Br7Ca2IPb2 (space group Cm, #8) was studied in HSE06+D3(BJ), where its computed electronic band gap equals 3.7 eV.
the Ti-Au compound TiAu5 (space group Cmmm, #65) (5 GPa) was studied in PBEsol+DMFT, where its computed electronic band gap equals 0.0 eV.